Calculations on Pd2 Si2 Ti1 V1 [P21/m] with DFT-r2SCAN yield a compression modulus of 169 GPa.